DFT results

crystal & case & method & result \\
\hline
ruthenium atom replacing rhodium at the Σ3 [1-10](111) symmetric tilt grain boundary in RhAl of CsCl type & most stable site, solute coverage of 1 atom per 0.61 nm² & r2SCAN & shortest Ru-Al distance from the solute 2.69 Å; shortest Ru-Rh distance from the solute 3.11 Å; Voronoi volume of the Ru solute 16.1 Å³ \\
Ru substituting for Sc at the Σ5 (310)[001] symmetric tilt grain boundary in L1_2-Al3Sc & most stable site, solute coverage of 1 atom per 1.06 nm² & r2SCAN & shortest Ru-Al distance from the solute 2.41 Å; shortest Ru-Sc distance from the solute 2.63 Å; Bader charge of the Ru solute -5.16 e; Voronoi volume of the Ru solute 12.9 Å³ \\